We ran DFT-PBEsol on CuSc2Se (space group Cmcm) and found that its θ_D^el is 356.2 K.
We ran DFT-PBEsol on Cu13Pt2 (space group P-1) and found that its θ_D^el is 330.1 K.